Calculated properties

TiN(111), with a full layer of O in the places of the next N, surface Ti atom (bonded to 6 N; 3.4 Å below the surface's top heavy atom; one of 12 alike); PBEsol ΔSCF on r²SCAN+rVV10 geometries (remark: its lab check passed, but had no case like this; an idealized termination); core-level Ti 2p3/2 binding-energy shift (relative to the substrate's own line) -0.07 eV
clean (001) face of TiSi2 in the C54 structure, surface Ti atom (bonded to 8 Si, and to O of the adsorbate; level with the adsorbate-free surface's top heavy atom; one of 2 alike) beside intact adsorbed acetic acid, surface coverage 0.64 nm⁻²; RPBE ΔSCF on r²SCAN+rVV10 geometries (remark: its lab check passed, but had no case like this; the thin slab distorts; the surface is metastable, as it has a lower form); core-level Ti 2p3/2 binding-energy shift (relative to the substrate's own line) 0.51 eV